DFT results

SiO$_2$/Si$_{0.75}$Ge$_{0.25}$(110) interface with the Si$_{0.75}$Ge$_{0.25}$ strained to Si, Si dangling bond (backed by three Si, a centre of the Pb family) near the interface, 0.8 Å from interface 2 on the Si$_{0.75}$Ge$_{0.25}$ side
functional: HISS
remark: one site in one model; the same calculation in HSE06 failed its lab check on Si and SiC
Fermi level position above the Si$_{0.75}$Ge$_{0.25}$ VBM where the stable charge state changes between +1 and 0: 0.02 eV

S-decorated Si dangling bond with one back bond each to Ge, O and Si near the interface of the HfO$_2$/SiO$_2$ stack with Si$_{0.75}$Ge$_{0.25}$(001) coherently strained to Si, 0.6 Å from interface 1 into the Si$_{0.75}$Ge$_{0.25}$, whose upper (001) face abuts SiO$_2$
functional: HSE06
remark: one site in one model; a lower structure may be missing; the passivant also bonds to other atoms; the defect moves or rebonds away from this site; this method missed its lab check
Fermi level position above the Si$_{0.75}$Ge$_{0.25}$ VBM where the stable charge state changes between +1 and -1: 0.32 eV

V_Si near the interface of Si$_{0.75}$Ge$_{0.25}$ grown pseudomorphically on Si(001), in Si$_{0.75}$Ge$_{0.25}$, 2.1 Å from interface 1, bonded to 4 Si atoms
functional: TASK
remark: one site in one model; the same calculation in HSE06 missed its lab check
Fermi level position above the Si$_{0.75}$Ge$_{0.25}$ VBM where the stable charge state changes between -1 and -2: 0.42 eV